| crystal | symmetry | functional | result | experiment |
|---|---|---|---|---|
| K2TiO3 | Cmcm | HSE06 | computed smallest valence-to-conduction band separation at the same k-point 5.28 eV; density 3.02 g cm⁻³; energy relative to competing phases -33 meV atom⁻¹ | density = 3.1 g/cm³ |
| monoclinic LiCa$_{2}$NpO$_{6}$ | No. 14 | r2SCAN | computed smallest valence-to-conduction band separation at the same k-point 1.28 eV | - |
| monoclinic PbHgBr$_{4}$ | No. 12 | r2SCAN, averaged at 300 K | average hole effective mass 1.37 mₑ | - |
| KNaRhH5 | Pmm2 | r2SCAN | volume per atom 13.2 Å³ per atom | - |